Calculated properties

Crystal & Symmetry & Functional & Result \\
\hline
IrPdSi$_4$Y$_2$ & Amm2, no. 38 & DFT-r2SCAN & interband imaginary permittivity ε″ at 0.5 eV 47; interband imaginary permittivity ε″ at 0.75 eV 38; interband imaginary permittivity ε″ at 1 eV 29; interband imaginary permittivity ε″ at 1.25 eV 21; interband imaginary permittivity ε″ at 1.5 eV 17; interband imaginary permittivity ε″ at 2 eV 13 \\
Co$_2$Rh & C2/m, no. 12 & DFT-r2SCAN & density of states at the Fermi energy 0.78 per eV per atom \\
K3Ta(O2)4 & I-42m & DFT-r2SCAN & G 18.7 GPa; Young's modulus (Y) 48.2 GPa; Poisson's ratio (μ) 0.29; crystal density 3.93 g cm⁻³; modulus of hydrostatic compression 36.6 GPa; universal anisotropic index 0.84 \\
Dy4FeGa12 & Im-3m & DFT-r2SCAN & avg. Bader charge (Dy) 1.42 e; avg. Bader charge (Fe) -0.09 e; avg. Bader charge (Ga) -0.46 e \\
AgBiPdSe$_3$ & P2$_1$2$_1$2$_1$, no. 19 & r2SCAN+rVV10 & electron effective mass m$_e$* along the c direction 0.44 m₀; electron effective mass along b 0.45 m₀; electron effective mass along [100] 0.72 m₀ \\
Co$_7$Hf$_2$ & Fmmm, no. 69 & DFT-r2SCAN & net magnetic moment μ 1.09 μB/atom \\
Sr2HoOsO6 & C2/m & DFT-r2SCAN & μ$_{net}$ without 4f moments 0.00 μB per formula unit \\
Ag2MgGaS4 & I-4 & DFT-r2SCAN & per-atom electron population of the occupied Ag(4d) states 9.7; occupied Ag 4d band center relative to the Fermi level -3.16 eV; per-atom electron population of the occupied Ga(4s) states 0.9; occupied Ga 4s band center relative to the Fermi level -8.03 eV; per-atom electron population of the occupied Ga(4p) states 1.7; per-atom electron population of the occupied S(3p) states 4.9 \\
Sc4Pd3Ga16 & P4/mmm & DFT-r2SCAN & avg. Bader charge (Sc) 1.47 e; avg. Bader charge (Pd) -0.93 e; avg. Bader charge (Ga) -0.19 e \\
Ca5Zn2Al & I4/mcm & DFT-r2SCAN & volume per atom 29.8 Å³ per atom \\
Cl$_3$N$_3$Ti & P$\bar{1}$, no. 2 & r2SCAN+rVV10 & electron effective mass along a direction 15° from [101] 6.3 m₀; electron effective mass along a direction 6° from [10$\bar{1}$] 12 m₀ \\
As$_4$BiLa$_6$ & Cmcm, no. 63 & r2SCAN+rVV10 & avg. Bader vol. (La) 26.1 Å^3; avg. Bader vol. (Bi) 49.9 Å^3; avg. Bader vol. (As) 35.6 Å^3 \\